Calculated properties

formula	symmetry	case	method	remark	result
HfO2	Pca21	N on O's site next to Ta on Hf's site, charge +2, at a 3-fold site of O, C1 symmetry	RPBE at r2SCAN's lattice	-	bond length N-O (at the defect) 1.561 Å
hydroxylated (101) face of α-cristobalite SiO2 with 4.9 OH nm⁻² present as single silanols	-	band of the O-H stretch of weakly hydrogen-bonded OH bonded to Si (the lower in wavenumber of 2 such; 2 modes per cell) at the reacting site before the step O-H* + SiMe3(NC4H8) → O-SiMe2(NC4H8)* + CH4, 1.6 nm² supercell	DFT-PBEsol	not checked against measurements; rough, from few k-points	infrared intensity (per cell, summed over both in-plane directions) 1100 km/mol